Computed values

formula, space group, functional, result
CoNb2Pd, "P4/mmm, No. 123", DFT (r2SCAN), interband ε2 (0.5 eV) 65; interband ε2 (0.75 eV) 47; interband ε2 (1 eV) 43; interband ε2 (1.25 eV) 45; interband ε2 (1.5 eV) 40; interband ε2 (2 eV) 26
AlCr2Na3Se6, "C2/m, No. 12", DFT (r2SCAN), effective density of valence states at 300 K 5.1e+19 per cm³; distance to the next valence band of its spin 0.00 eV; distance to the valence top of the other spin 0.09 eV
O4PtTi, "I41md, No. 109", DFT (r2SCAN), gap slope with pressure 5.3 meV/GPa; calculated gap slope with log volume -1.30 eV; calculated least direct gap slope with log volume -1.31 eV; hydrostatic bulk modulus 244 GPa
As4HfNi4Ti2, "Pm, No. 6", DFT (r2SCAN), mean Bader charge (Hf) 1.67 e; mean Bader charge (Ti) 1.44 e; mean Bader charge (Ni) -0.18 e; mean Bader charge (As) -0.96 e